Simulation summary

compound  case  theory  remark  isotropic hyperfine parameter a(⁶⁹Ga) [MHz]  ⁶⁹Ga anisotropic hyperfine parameter b (A∥ = a + 2b) [MHz]
hexagonal GaN  Ge-vacancy pair (Ge_Ga–V_Ga), charge -1, spin 1/2, about Cs symmetry, nucleus: Ga with 4 N at 1.92 to 1.98 Å, 1.92 Å from the atom with the most spin, mean of 2 alike  r2SCAN on HSE06 geometries  the isotropic part lacks core polarization; in a test radical the isotropic part was over 25% off the all-electron value  -95.4  1.02